First-principles data

Crystal  Symmetry  Case  Functional  Result
PdSbSe  P213  -  r2SCAN  photon-energy span of the hyperbolic band 0.00 eV; chroma in the L*a*b* color space 5; perceptual lightness L* 73; a* 3; b* component in CIE L*a*b* color space -4; minimum plasma frequency over polarization directions 2.91 eV
Al6RaGe2  I4/mmm  -  r2SCAN  atomic volume 20.9 Å3/atom
KTiO4B  P3c1  -  r2SCAN  magnetization M 0.00 μ_B/atom
demicheleite-(Br) (bismuth thiobromide)  -  window: 150 450  r²SCAN+D4  Raman shift of the strongest line from 150 to 450 cm⁻¹ 293 cm^-1; Raman scattering efficiency of the strongest peak in the 150–450 cm⁻¹ range 3012.8 10⁻⁹ per cm and steradian; total Raman scattering efficiency in the 150–450 cm⁻¹ range (excluding LO modes) 5444.4 10⁻⁹ per cm and steradian; Raman peak area ratio A(strongest, 150–450 cm⁻¹)/A(total above 50 cm⁻¹) for non-LO modes 27 %; maximum zone-center phonon frequency (no LO–TO splitting) 298 cm^-1
LaNi2Si2  I4/mmm  -  phonons alone in r²SCAN, at 300 K  electron mean free path λ at 300 K (r2SCAN) 5.3 nm
AlO2CN  Pmmn  -  r²SCAN+D4  atomic volume 12.4 Å3/atom
Zr2B2S  P63/mmc  -  phonons alone in r²SCAN, at 300 K  electronic mean free path ℓ at T = 300 K 30.6 nm
Tc4Mo  P-3m1  -  r²SCAN+rVV10  calculated band gap 0.00 eV